* CF/TiN(100), clean surface, molecular adsorption, coverage 0.86 nm⁻²: RPBE (remark: at best metastable, as a reacted form is lower in r2SCAN+rVV10) shortest bond from adsorbate C to surface Ti 2.21 Å